crystal; symmetry; case; theory; remark; result
MgScAu₂; -; (110)-oriented film, thickness ~9 Å, Zn replacing the outermost Au atoms; DFT-LDA; -; DOS within ~0.2 eV of EF 0.711 states/eV per atom
Hf₂ZnSi; #11; (100) surface, film thickness 9.9 Å; DFT (PBEsol); -; DOS within ~0.2 eV of EF 0.746 states/eV per atom
Ag2Cu3In; Cm; (010) surface, 6.1 Å film; DFT (r2SCAN); -; DOS within ~0.2 eV of EF 0.327 states/eV per atom
Fe4Ni5; I4/mmm; (100) surface, 15.0 Å film; hybrid DFT (HSE06); -; "DOS within ~0.2 eV of EF 0.212 states/eV per atom; maximum site-projected spin moment 3.348 μB"
CrTaC₂; #123; (110) surface, film thickness 6.5 Å; hybrid DFT (HSE06); -; "DOS within ~0.2 eV of EF 0.232 states/eV per atom; spin polarisation near the Fermi level 54.34 %; maximum site-projected spin moment 2.631 μB"
Ta₆Nb; #148; (112̄0) surface, film thickness 12.3 Å; r2SCAN+SOC; -; DOS within ~0.2 eV of EF 1.352 states/eV per atom
NbAu₂; #139; -; r2SCAN+SOC; doubtful; "DOS within ~0.2 eV of EF 0.578 states/eV per atom; mean Fermi speed 6.967 10⁵ m/s"
alpha-polonium; -; (110) surface, film thickness 11.7 Å; DFT (r2SCAN); doubtful; DOS within ~0.2 eV of EF 0.516 states/eV per atom
VNi2Al; Fm-3m; -; DFT (PBEsol); -; "DOS within ~0.2 eV of EF 0.966 states/eV per atom; mean Fermi speed 2.314 10⁵ m/s"
CoAg₂Cu₃; #164; (101̄0) surface, film thickness 9.2 Å; HSE12s; doubtful: the cells may be in different spin or electronic states, so their differences needn't come from the stated change; "DOS within ~0.2 eV of EF 0.263 states/eV per atom; spin polarisation near the Fermi level 0.73 %; maximum site-projected spin moment 2.417 μB"
Mn2Hg5; -; (100) film, about 10 Å thick; DFT (r2SCAN); -; "DOS within ~0.2 eV of EF 0.409 states/eV per atom; spin polarisation near the Fermi level -21.88 %; maximum site-projected spin moment 4.127 μB"
CoAgCu5; R3m; (11-20) surface, 3.9 Å film; DFT (PBEsol); -; "DOS within ~0.2 eV of EF 0.467 states/eV per atom; spin polarisation near the Fermi level -45.07 %; maximum site-projected spin moment 1.868 μB"
VCr; Fd-3m; (111) surface, 16.6 Å film; DFT (PBEsol); -; DOS within ~0.2 eV of EF 0.872 states/eV per atom
GdCu2In; Fm-3m; (110) surface, 9.3 Å film; DFT (PBEsol); -; "DOS within ~0.2 eV of EF 0.714 states/eV per atom; spin polarisation near the Fermi level -14.98 %; maximum site-projected spin moment 6.990 μB"
MgWRh₂; #123; (110) surface, film thickness 10.1 Å; r2SCAN+SOC; -; DOS within ~0.2 eV of EF 0.583 states/eV per atom
BaAu3Si; R3m; (11-20) surface, 13.5 Å film; DFT (PBEsol); doubtful: the cells may differ in a second way, such as a distortion that only some of them made, so their differences needn't come from the stated change; DOS within ~0.2 eV of EF 0.391 states/eV per atom
Ta5Cr; Cmmm; (010) surface, 13.6 Å film; WC; -; DOS within ~0.2 eV of EF 1.250 states/eV per atom
Pd₂Te₂SeS; #156; 2D sheet, 2 ML; rev-vdW-DF2; -; DOS within ~0.2 eV of EF 0.435 states/eV per atom
Nb₄Mo₃Ru₂; #164; (0001) surface, film thickness 8.2 Å; DFT (PBEsol); -; DOS within ~0.2 eV of EF 1.048 states/eV per atom
YAlSi; I41md; (110) surface, 5.7 Å film; r2SCAN+SOC; -; DOS within ~0.2 eV of EF 0.468 states/eV per atom
ordered Ag₂Te₀.₅Se₂.₅; #87; (110) surface, film thickness 18.5 Å; r2SCAN+SOC; -; DOS within ~0.2 eV of EF 0.487 states/eV per atom
Zr₃PtNi₂Zn₃; #189; (101̄0) surface, film thickness 12.0 Å; HISS; -; DOS within ~0.2 eV of EF 0.531 states/eV per atom
D019 MoIr₃; -; (0001) surface, film thickness 6.6 Å; r2SCAN+SOC; -; DOS within ~0.2 eV of EF 0.628 states/eV per atom
La₃Au₄Sn₂; #12; (010) surface, film thickness 9.4 Å; r2SCAN+SOC; -; DOS within ~0.2 eV of EF 0.458 states/eV per atom